- Np2Pd2In in P4/mbm, Sn substituting for In, 1 in 6: rVV10 (remark: not the ground state) largest local spin magnetic moment μ_spin 3.423 μB
- (11-20)-oriented BaAgBi surface in P63/mmc, thickness t = 9.8 Å: LAK calculated smallest direct gap 0.408 eV
- Ag2ZnAlTe4 in I-4, substitutional tin impurity at the aluminum site (SnAl), on 1 of 4 sublattice sites: MACE-MPA-0 (machine-learned potential) energy of substitution 0.37 eV
- NbSe2Br2 in C2/m, sheet, 2 layers: rVV10 ionization potential 5.29 eV
- BaYB12 in Fm-3m, neutral boron monovacancy (VB), vs. pure elements, 56 atoms/cell: DFT-r2SCAN E_form 4.00 eV
- (1 0 0)-oriented Zr5NbC5 surface in C2/m, thickness t = 14.7 Å: SevenNet-0 (machine-learned potential) γ_surf 3.02 J/m2
- Zr7C2N5 in C2/m, neutral nitrogen-on-carbon antisite (NC), vs. pure elements, 42 atoms/cell: GAM (remark: doubtful: it includes the strain energy of another functional's geometry) E_form -1.65 eV
- LiSr3Ru2O9 in P-3, W substituting for Sr (site 1 of 2), 1 in 9: HSEsol density of states N(E) averaged over approximately E_F ± 0.4 eV 0.241 states/eV per atom
- Sr2Ni2As2N in C2/m, (010) surface, 9.9 Å film: r2SCAN+rVV10 γ_surf 1.22 J/m2
- 3R-silver indium oxide, substitutional lutetium impurity at the indium site (LuIn), on 1 of 7 sublattice sites: DFT-r2SCAN cell parameter a 3.301 angstrom, unit-cell parameter c 18.93 angstrom, mean distance between the dopant and its 6 nearest neighbours 2.220 angstrom, relative change in volume per atom 0.927 %
- SnSi3 in Pm, substitutional lead impurity at the tin site (PbSn) (site 3 of 3), on 1 of 6 sublattice sites: DFT-r2SCAN cell parameter a 7.064 angstrom, unit cell dimension b 3.993 angstrom, unit-cell parameter c 9.954 angstrom, mean distance between the dopant and its 4 nearest neighbours 2.675 angstrom, relative change in volume per atom 0.423 %
- MnRhP in Pnma, (001) surface, 14.0 Å film: PBEsol+DMFT calculated electronic band gap 0.00 eV
- HfCoAl2 in P4/mmm, neutral native cobalt interstitial (Co_i), 32-atom simulation cell: DFT-HSE06 density of states N(E) averaged over approximately E_F ± 0.4 eV 0.336 states/eV per atom, degree of spin polarisation around E_F -12.56 %, largest local spin magnetic moment μ_spin 1.543 μB
- Sr2CuP2O8 in C2/m: r2SCAN+D3(BJ)-ATM (remark: not the ground state) net magnetic moment μ 0.08 Bohr magnetons per atom
- TiNi3Zn2 in P-3m1, (10-10) surface, 3.5 Å film: DFT-HSE06 calculated electronic band gap 0.00 eV
- (1 0 0)-oriented CaAuCuGe2 surface in I-4m2, thickness t = 10.6 Å: r2SCAN+SOC density of states N(E) averaged over approximately E_F ± 0.2 eV 0.416 states/eV per atom